SnSi (#194) by PBEsol => volume 26.8 Å³/atom
Mn3B2 (#127), (101) face, 5.1 Å thick layer by HSE06 => net spin moment 1.81 μB per atom
Ba2Sr2Cu (#123), gold replacing copper, 12.5% Au substitution by HSE06 => density of states within about 0.4 eV of the Fermi energy 0.874 states/eV per atom
Bi2OS2 (#72), antimony replacing bismuth, substituted fraction x = 1/12 by HSE06 => lattice parameter along the a axis 6.951 Å, b-axis lattice constant 11.42 Å, cell parameter along the c axis 5.748 Å, average nearest-neighbor distance at the 2-coordinate dopant site 2.001 Å, relative variation of the volume per atom 2.141 %
high-temperature BaSiO3, chromium replacing silicon, substituted fraction x = 1/8 by DD-r2SCANH => computed width of the largest electronic gap close to EF 6.314 eV, computed highest occupied to lowest unoccupied eigenvalue gap 6.314 eV, total spin moment per cell 2 Bohr magnetons, maximum local spin moment 1.671 Bohr magnetons
MgNb2Ir2 (P4/mbm), W substituting for Nb, 1 in 12 by rev-vdW-DF2 => density of states within about 0.4 eV of the Fermi energy 0.613 states/eV per atom
Cu2HgSiS4 (Pmn21), Co substituting for Hg, 1 in 4 by r2SCAN+rVV10 => total spin moment per cell 3 Bohr magnetons, maximum local spin moment 2.344 Bohr magnetons
LaCuS2 (#62), (100) face, 14.3 Å thick layer by HSE06 => VBM depth below vacuum 5.82 eV